DFT results

## Cu1 Nd1 O1 Te1 (P4/nmm)
r²SCAN results
shortest Nd–O distance: 2.36 Å
shortest Cu–Te distance: 2.65 Å

## O14 P2 Pb3 Te1 Zn3 (P321)
r²SCAN results
shortest P–O distance: 1.52 Å
shortest Zn–O distance: 1.92 Å
shortest Te–O distance: 1.93 Å
shortest Pb–O distance: 2.36 Å

## Ag1 Bi1 Ca1 (P6$_3$mc)
r²SCAN+rVV10 results
shortest Ag–Bi distance: 2.89 Å
shortest Ca–Ag distance: 3.13 Å

## MnH2CPO6 (C2/m)
r²SCAN+U results
shortest H–O distance: 0.99 Å
shortest C–O distance: 1.25 Å
shortest P–O distance: 1.52 Å
shortest Mn–O distance: 2.15 Å

## alpha-HgI$_2$ (P4$_2$/nmc)
r²SCAN+rVV10 results
shortest Hg–I distance: 2.82 Å

## Ba1 Na1 O7 Sc1 Si2 (P2$_1$/m)
r²SCAN results
shortest Si–O distance: 1.61 Å
shortest Sc–O distance: 2.03 Å
shortest Na–O distance: 2.42 Å
shortest Ba–O distance: 2.83 Å

## Co2B (I4/mcm)
r²SCAN results
shortest Co–B distance: 2.12 Å

## Cs1 Ga1 H1 O10 P3 (C2)
r²SCAN results
shortest H–O distance: 1.20 Å
shortest P–O distance: 1.50 Å
shortest Ga–O distance: 1.94 Å
shortest Cs–O distance: 3.07 Å